C_Si–F complex near the interface between SiO$_2$ and the polar faces of 4H-SiC, depth 5.8 Å in the 4H-SiC, SiO$_2$ on Si-face (0001), interface 1 by HISS (remark: one site in one model; not checked against measurements) → energy required to remove the F atom to a free neutral atom at fixed defect charge +1 1.39 eV, energy required to remove the F atom to a free neutral atom at fixed defect charge 0 -0.62 eV, E$_b$ vs. free F atom (E$_F$ = E$_v$ + E$_g$/2 in 4H-SiC, > 0 if bound) -0.31 eV, F removal energy referenced to the free atom at E$_F$ = E$_v$ + E$_g$ of 4H-SiC (positive if bound) 1.07 eV